Computed values

Calculations on α-yttrium fluorosulfide with r²SCAN yield an electronic band gap at 300 K from the r2SCAN meta-GGA of 1.58 eV.

Calculations on rhombohedral Cr2H6In3KO14 (No. 166) with r²SCAN yield a wavenumber of the most intense infrared band of 898 1/cm, a highest infrared intensity among the vibrational modes of 3627 km/mol, a total infrared absorption intensity of 16136 km/mol and a largest ωLO among the polar modes of 3623 1/cm.

With r²SCAN, we obtain for monoclinic ordered CaSe0.25S0.75 (No. 13) a constant-volume specific heat (Cv, 298 K) of 0.553 kJ/(kg K).

Calculations on tetragonal ordered Mg0.75Cd0.125Zn0.125O (No. 123) with r²SCAN yield an average phonon frequency of the Mg atoms of 319 1/cm, an average phonon frequency of the Cd atoms of 175 1/cm, an average phonon frequency of the Zn atoms of 170 1/cm and an average phonon frequency of the O atoms of 408 1/cm.